{"formula": "PbGaHf₄", "sg": "I422, tetragonal", "xc": "DFT (PBEsol)", "volume [Å³/atom]": 21}